Formula, Space group, System, Theory, Remark, Result
hydroxyl-terminated α-Al2O3(0001) (15.3 μ-OH/nm²), -, "band of the bend of OH bonded to two Al (the highest in wavenumber of 3 such; 8 modes per cell) at the reacting site before the step O-H* + MoOCl4 → O-MoOCl3* + HCl, 1.4 nm² cell", PBEsol, "such values missed their lab check in r2SCAN+rVV10; less sure, as it couples to atoms that were held", intensity-weighted ⟨ν̃_harm⟩ 897 1/cm
gaseous N2H2⁺, -, "doublet, cation of: diazene", ωB97X-D3(BJ), -, "harmonic vibrational wavenumber (mode 1 of 6, in increasing order) 899 1/cm; harmonic vibrational wavenumber (mode 2 of 6, in increasing order) 1013 1/cm; harmonic vibrational wavenumber (mode 3 of 6, in increasing order) 1212 1/cm; harmonic vibrational wavenumber (mode 4 of 6, in increasing order) 2049 1/cm; harmonic vibrational wavenumber (mode 5 of 6, in increasing order) 3236 1/cm; harmonic vibrational wavenumber (mode 6 of 6, in increasing order) 3253 1/cm"
hydrogen-terminated Si(001) 2×1 surface, -, "band of the Si-H stretch of SiH bonded to three Si (2 modes per cell) at the reacting site after the step H* + H* → H2(g) (with one atom from each of two neighbouring top atoms that aren't dimerised (SiH-H and SiH-H); each site atom also has an outer H), 2.4 nm² cell", rev-vdW-DF2, the product may have lower forms, intensity-weighted ⟨ν̃_harm⟩ 2081 1/cm
α-quartz silica, -, "As-H pair (As_Si–H_i), charge 0, C1 symmetry, local vibrational mode: the 3rd highest of 4, in a phonon gap", PBEsol at r2SCAN's lattice, "its lab check passed, but had no case like this", ν_harm 912 1/cm
hydroxylated m-ZrO2(-111) with 4.5 bridging OH/nm², -, "band of the O-H stretch of OH bonded to two Zr (one mode per cell) at the reacting site before the step O-H* + SiMe3(NMe2) → O-SiMe3* + HNMe2, 1.3 nm² cell", PBEsol, such values missed their lab check in r2SCAN+rVV10, ν̃_harm 3668 1/cm
beta-silicon nitride, "P63/m, #176", "Al-Si pair (Al_Si–Si_N), charge +4, Cs symmetry, local vibrational mode: the 3rd highest of 3, mostly of atoms other than the defect's Al, in a phonon gap", RPBE at r2SCAN's lattice, "its lab check passed, but had no case like this; may lie within the host's longitudinal optical band", ν_harm 775 1/cm
GaAs (gallium arsenide), -, "C substituting for As, charge -1, Td symmetry, local vibrational mode: the only one, 3-fold degenerate", HSE06 at r2SCAN's lattice, -, "harmonic mode frequency ω (64-site supercell, Brillouin zone sampled at one point) 574 1/cm"
4H-SiC, P63mc, "As on Si's site next to Mg on Si's site, 4H polytype, charge +1, Cs symmetry, local vibrational mode: the 2nd highest of 4, mostly of atoms other than the defect's Mg, in a phonon gap", r2SCAN, "its lab check passed, but had no case like this", "ν_harm 679 1/cm; harmonic frequency with ²⁶Mg replacing ²⁴Mg at the defect's Mg site 678 1/cm; ω_harm (one ¹²C → ¹³C, 2.09 Å from defect Mg) 665 1/cm"
gaseous NbOBr2, -, name: dibromooxoniobium, ωB97X-D3(BJ), -, "harmonic vibrational wavenumber (mode 1 of 6, in increasing order) 31 1/cm; harmonic vibrational wavenumber (mode 2 of 6, in increasing order) 70 1/cm; harmonic vibrational wavenumber (mode 3 of 6, in increasing order) 191 1/cm; harmonic vibrational wavenumber (mode 4 of 6, in increasing order) 260 1/cm; harmonic vibrational wavenumber (mode 5 of 6, in increasing order) 370 1/cm; harmonic vibrational wavenumber (mode 6 of 6, in increasing order) 1076 1/cm"
bixbyite indium oxide, -, "F-H pair (F_i–H_i), charge 0, C1 symmetry, local vibrational mode: the 5th highest of 6, mostly of atoms other than the defect's H and F", r2SCAN, "its lab check passed, but had no case like this; may lie within the host's longitudinal optical band", ν_harm 655 1/cm; ¹⁸O-labelled mode wavenumber in the harmonic approximation (label replacing one ¹⁶O at 2.51 Å from the F of the defect) 641 1/cm
m-hafnium oxide, -, "Si-Sn pair (Si_Hf–Sn_Hf), charge 0, C1 symmetry, local vibrational mode: the 2nd highest of 3", HSE06 at r2SCAN's lattice, "its lab check passed, but had no case like this; may lie within the host's longitudinal optical band", ν_harm 874 1/cm
gaseous Ge(O)H⁻, -, "singlet, anion of: hydridooxogermanium", ωB97X-D3(BJ), -, "harmonic vibrational wavenumber (mode 1 of 3, in increasing order) 735 1/cm; harmonic vibrational wavenumber (mode 2 of 3, in increasing order) 877 1/cm; harmonic vibrational wavenumber (mode 3 of 3, in increasing order) 1449 1/cm"
gaseous Mo(OH)⁻, -, "quintet, anion of: hydroxomolybdenum", ωB97X-D3(BJ), -, "harmonic vibrational wavenumber (mode 1 of 3, in increasing order) 559 1/cm; harmonic vibrational wavenumber (mode 2 of 3, in increasing order) 658 1/cm; harmonic vibrational wavenumber (mode 3 of 3, in increasing order) 3828 1/cm"
AlAs (aluminum arsenide), -, "H interstitial defect, charge -1, C2v symmetry, local vibrational mode: the 3rd highest of 4, a bend or wag of H across its bonds to Al and Al", r2SCAN, the cell may be too small, "ν_harm 801 1/cm; harmonic mode frequency ω (64-site supercell, Brillouin zone sampled at one point) 815 1/cm; harmonic frequency with the defect's H replaced by D 572 1/cm"
AlN(10-10) slab with a single H adsorbed on every top-layer N and a single NH2 on every top-layer Al, -, "band of the bend of NH bonded to Al and Mo (mixed with the antisymmetric Mo-O stretch of O bonded to Mo; one mode per cell) at the reacting site after the step N-H* + MoO2Cl2 → N-MoO2Cl* + HCl, 0.9 nm² cell", PBEsol, the product may have lower forms, ν̃_harm 996 1/cm
clean Si0.75Ge0.25(001)-2×1, -, "band of the twist of SiH2 bonded to two Si (mixed with the wag of SiH2 bonded to two Si; one mode per cell) at the reacting site after the step Si2H6(g) → Si2H5* + H* (at the two atoms of one dimer (bare Si and bare Si)), 2.4 nm² cell", PBEsol, the product may have lower forms, ν̃_harm 618 1/cm
MgO (magnesium oxide), -, "B-vacancy pair (B_Mg–V_O), charge +3, Cs symmetry, local vibrational mode: the highest of 4, mainly a stretch of O-B", PBEsol at r2SCAN's lattice, "its lab check passed, but had no case like this", ν_harm 1164 1/cm
gaseous PbO2⁺, -, "doublet, rearranged, cation of: lead dioxide", ωB97X-D3(BJ), -, "harmonic vibrational wavenumber (mode 1 of 3, in increasing order) 401 1/cm; harmonic vibrational wavenumber (mode 2 of 3, in increasing order) 427 1/cm; harmonic vibrational wavenumber (mode 3 of 3, in increasing order) 1230 1/cm"